trigonal Pd₂Al₃ (P3̄m1), free-standing 0.64 nm diameter [10-10] nanowire, 15-atom Al₉Pd₆ repeat unit
functional: PBEsol on rescaled r²SCAN geometries
remark: not checked against measurements; partly reconstructed from the ideal cut
E − E_bulk per atom at 0 K: 1.041 eV atom⁻¹
(E − E_bulk)/A at 0 K (A the nominal surface area): 1.70 J/m^2